DFT results

1. SrLa2Ga2O7 (I4/mmm): DD-r²SCANH with spin-orbit coupling DD-r2SCANH minimum direct gap minus fundamental gap 0.26 eV
2. V2Mg3B10 (Cmmm): PBE E_f -0.36 eV/atom
3. ThSc2SrO6 (I-42m): r2SCAN E_f -3.72 eV/atom
4. Cu2CaP2 (I4/mmm): r2SCAN volume per atom 15.5 Å^3/atom
5. Cs3Sb (cesium antimonide) (Pm-3m): PBE magnetic moment 0.00 μB per atom
6. TaRb3S4 (I-43m): DD-r²SCANH with spin-orbit coupling DD-r2SCANH minimum direct gap minus fundamental gap 0.00 eV
7. HfRu7B (Pmma): r2SCAN bulk modulus K 274 GPa
8. PtCa (Cmcm), nonmagnetic calculation: r2SCAN bulk modulus K 66 GPa
9. Bi2Pd2YLu (P-4m2): r²SCAN+rVV10 magnetic moment 0.00 μB per atom
10. B3 beryllium sulfide: r2SCAN volume per atom 14.4 Å^3/atom
11. Mn2NiF6 (P2/m): r²SCAN+U density 4.00 g/cm^3
12. VMnO2 (R-3m): r2SCAN volume per atom 10.3 Å^3/atom
13. Tl2CaGeTe4 (I-42m): r²SCAN+rVV10 density 6.57 g/cm^3, cohesive energy (E_coh) 3.24 eV/atom
14. U2PS (R-3m): r2SCAN volume per atom 22.5 Å^3/atom
15. GdPt8 (I4/mmm): PBE maximum local moment m_max 6.91 Bohr magnetons, saturation magnetisation μ_0M_s 0.00 T, abs(P(EF)) 0.0 %, energetic preference for ferromagnetism over the lowest-lying alternative ordering 0.0 meV per magnetic atom
16. BOF (Pbca): r²SCAN+D4 volume per atom 9.2 Å^3/atom